Calculated properties

HSE06 hybrid DFT run on InSbTeO₆ (P312) (remark: without LO-TO splitting) finished: top zone-centre optical mode = 698 cm^-1